Calculated properties

r2SCAN+rVV10 run on Hg5GaP2O in P-1, #2 finished: volume = 23.3 Å³/atom
optB86b-vdW run on Ag3RuS8 in P2_1/c, #14 finished: volume = 18.3 Å³/atom
r²SCAN run on Co3RhSi2 in Pmn21 finished: volume = 11.3 Å³/atom
r2SCAN+rVV10 run on FeAlSb in P3m1, #156 finished: volume = 20.9 Å³/atom
r²SCAN run on Sr4ZrN4 in P-1, no spin finished: volume = 19.8 Å³/atom
r²SCAN run on Ta2Ru3 in I4/mmm, #139 finished: volume = 15.6 Å³/atom
r²SCAN run on BaRuI6 in P-1, #2 finished: volume = 42.0 Å³/atom
r²SCAN run on NaAgCuAuS2 in Fddd finished: volume = 19.7 Å³/atom
r2SCAN+rVV10 run on Be3P2 in Pn-3m finished: volume = 13.0 Å³/atom
r²SCAN run on Cu2NbO4F in C2 finished: volume = 12.6 Å³/atom
r²SCAN run on LaW2N3 in I-4m2 finished: volume = 14.5 Å³/atom
r2SCAN+rVV10 run on HgBeO2 in P4_12_12, #92 finished: volume = 10.9 Å³/atom
r²SCAN run on Ni2AlSi in Fm-3m, #225 finished: volume = 11.2 Å³/atom
r²SCAN run on MgPt3O6 in Cmmm finished: volume = 11.2 Å³/atom
r²SCAN run on TlYNbO2 in Cm, #8 finished: volume = 17.5 Å³/atom
r²SCAN run on Sr8V8O23 in I4/mmm, #139 finished: volume = 11.8 Å³/atom
r²SCAN run on Li2Mn2GaTe5 in P21 finished: volume = 30.7 Å³/atom
r²SCAN run on Sr7Ga20O34Cl6 in R-3, #148 finished: volume = 14.0 Å³/atom
r²SCAN run on CaMn4C4 in I4/m, #87 finished: volume = 10.7 Å³/atom
r²SCAN run on Fe2PdAg in P4/nmm, #129 finished: volume = 14.1 Å³/atom
r²SCAN run on Cu2SiO3 in P212121 finished: volume = 15.3 Å³/atom
r²SCAN run on PmScSiO5 in P-1, #2 finished: volume = 12.5 Å³/atom
r²SCAN run on Ba2MoN2 in P6_3/m, #176 finished: volume = 23.2 Å³/atom
r²SCAN run on In2HfO5 in P2_1/c, #14 finished: volume = 12.6 Å³/atom